First-principles data

SevenNet-0 (machine-learned potential) predicts that Mg2SiO4 (I-42d) has a heat of formation of -2.81 eV/atom. Experimentally, Mg2SiO4 (forsterite, Pnma) has a formation enthalpy of -2173 kJ/mol (298.15 K).

HSE gives cubic PbNiRhCd (F-43m, No. 216) a heat of formation of -0.05 eV/atom.